{"compound": "a-InGaZnO (In:Ga:Zn = 2:1:3)", "system": "O atom (bonded to 4 Zn; 3.82 Å from the defect) at interstitial H (charge -1; as a hydroxyl; nearest metals Zn at 2.5 Å, Ga at 2.7 Å, Zn at 2.7 Å, In at 2.9 Å and In at 2.9 Å)", "method": "r²SCAN", "remark": "such values missed their lab check; a learned potential made the glass; it may ionize in a larger cell; metals trap two of the electrons, and in HSE06 such forms are almost never as stable as charge +1; includes a lasting rearrangement of the glass", "¹⁷O QCC (C_Q) [MHz]": -1.39, "quadrupolar asymmetry parameter η_Q": 0.17}